Computed values

Q: What does PET-OMAD-S (machine-learned potential) give for monoclinic ordered Ge0.5Si0.5O2 [P2] (uniaxially strained by -0.5% along [001])?
A: The energy difference ΔE with respect to the unstrained lattice is 0.048 meV atom⁻¹ and the tension-positive uniaxial stress is -0.253 GPa.

Task: estimate the revPBE+D3(BJ) result for a 2D sheet of AuBr (gold monobromide).
Answer: ionization potential 5.2 eV

Task: estimate the PBEsol result for monoclinic O8RhSbSr4 [C2/m] (uniaxially strained by +2.25% along [010]).
Answer: lattice constant a 13.04 Å, unit-cell parameter b 4.092 Å, length of lattice vector c 7.869 Å, crystal density 5.838 g/cm^3, average nearest-neighbor distance ⟨dNN⟩ 2.123 Å and d_min(Sb–first shell) 1.970 Å

Q: What does r²SCAN give for w-boron nitride (uniaxially strained by -3% along [0001])?
A: The hole eff. mass (directional harmonic avg.) is 0.714 m₀, the energy difference ΔE with respect to the unstrained lattice is 18.82 meV atom⁻¹ and the tension-positive uniaxial stress is -35.13 GPa.

Task: estimate the PBEsol result for monoclinic Al6AsP5 [Pm].
Answer: cell volume per atom 21 Å^3/atom

Task: estimate the PBEsol result for tetragonal AsCu2Fe2Sb [P4mm].
Answer: net magnetic moment μ 0.8 Bohr magnetons per atom

Task: estimate the LDA result for CdI2-type platinum diselenide (at 1 gigapascals).
Answer: DOS near EF (about ±0.2 eV) 0.255 states/eV per atom and mean magnitude of the group velocity on the Fermi surface 4.870 10⁵ m/s

Q: What does PBE+D3(BJ) give for hexagonal ScSe2TaTe2 [P-6m2]?
A: The cell volume per atom is 25 Å^3/atom.

Q: What does PBE give for monoclinic AgAl3 [C2/m] (starting from the C2/m structure)?
A: The cell volume per atom is 17 Å^3/atom.

Q: What does PBE give for tetragonal ordered AlP0.2As0.8 [I-4m2]?
A: The cell volume per atom is 23 Å^3/atom.

In experiments on unstrained GaAs (F-43m), the Poisson's ratio is 0.24, the longitudinal speed of sound is 5150 m/s, the transverse speed of sound is 3.35 km/s (single crystal, 300 K, piezoelectrically active shear mode) and the Debye temperature is 360 K (300 K).
Task: estimate the PBEsol result for hexagonal GaAs (gallium(III) arsenide) [P6_3mc] (cell parameters taken from InAs) (remark: doubtful).
Answer: elastic tensor component C44 26.60 GPa, Poisson's ratio (Voigt–Reuss–Hill average) 0.050, longitudinal wave velocity of the polycrystalline aggregate 3.809 km/s, aggregate shear-wave velocity VS 2.621 km/s and Debye temperature derived from elastic moduli 279.5 K

Q: What does r²SCAN give for a sheet of MoSe2?
A: The electron affinity (EA) is 4.0 eV.